crystal	symmetry	system	method	remark	result	lab value
As4Se3S3	-	sheet, -1% uniaxial strain along a shortest lattice vector	HSE06	-	computed min. direct gap 3.057 eV	-
ZrTi3Si3Ge	Pm	-	PBE	-	formation enthalpy -0.7 eV per atom	-
FeCo$_{2}$Ni	P-6m2, hexagonal	-	EAM (force field)	without LO-TO splitting	highest phonon wavenumber at q = 0 (without LO–TO splitting) 308 cm^-1	-
CuPt-ordered InAlP2	R3m	-1.5% biaxial strain in the (0001) plane	GFN1-xTB (tight binding)	-	ΔE vs. the undeformed cell 4.452 meV atom⁻¹; direction-averaged in-plane stress σ$_{ip}$ (positive for tension) -2.062 GPa	-
Zr$_{3}$NbN$_{4}$	Cmmm, orthorhombic	+3.38% shear strain between [001] and [010]	PBEsol	-	average distance from each atom to its closest neighbor 2.248 Å; shortest center-to-vertex distance in the N coordination polyhedron 2.243 Å; longest N–X distance (X = first-shell neighbor) 2.265 Å	-
silver bismuth diselenide	P4/mmm, tetragonal	-	PBE	-	formation enthalpy -0.2 eV per atom	AgBiSe2 (P-3m1): formation enthalpy -94.1 kJ/mol (298 K, EMF)
CSiO$_{4}$	F222, orthorhombic	-	PBEsol	without LO-TO splitting	highest phonon wavenumber at q = 0 (without LO–TO splitting) 1369 cm^-1	-
alpha-NaS	P-62m	-3% uniaxial strain along [1-100], other dimensions held	PBE	-	computed min. direct gap 1.561 eV	-
Nb$_{3}$Co$_{20}$C$_{6}$	Fm-3m, cubic	-	PBE	-	volume per atom 10 Å^3/atom	-
Mg4Se3S5	P1	-	HSE06@PBE	-	computed min. direct gap 1.301 eV	-
NaLiSe	F-43m	-0.75% biaxial strain in the (001) plane	LDA	-	volume per atom 21 Å^3/atom	-
Al$_{4}$TeSeP$_{2}$	Fmm2, orthorhombic	at 3 GPa	PBEsol	-	computed energy gap 0.0 eV	-